First-principles data

Within r2SCAN, double perovskite ReBa<sub>2</sub>LiO<sub>6</sub> is found to have a heat of formation of -2.59 eV atom⁻¹.
trigonal MnAs<sub>2</sub>O<sub>6</sub> (P-31m, No. 162) (double counting: following, kelvin: 600) was studied in PBEsol+DMFT at 600 K, paramagnetic, where its paramagnetic bandgap E<sub>g</sub> calculated with DMFT equals 3.3 eV, its largest PM-state long-lived site magnetic moment along one axis calculated with DMFT equals 4.9 μ_B and its maximum DMFT instantaneous local moment √⟨m_z²⟩ equals 4.89 μ_B.